DFT results

1. amorphous Ga-Zn oxide (Ga:Zn = 1:5), Zn atom (bonded to 4 O; 3.16 Å from the defect) at an O vacancy with one H 2.3 Å away (charge -1; as H on metal; the missing O was bonded to 2 Ga and 1 Zn; the metals nearest to the vacant site are Ga at 1.6 Å, Ga at 1.8 Å, Zn at 2.5 Å, Zn at 2.9 Å and Zn at 3.3 Å): HSE06 on r²SCAN geometries (remark: such values missed their lab check; a learned potential made the glass; metals trap two of the electrons, and in HSE06 such forms are almost never as stable as charge +1) ⁶⁷Zn quadrupole coupling constant (C_Q) 15.1 MHz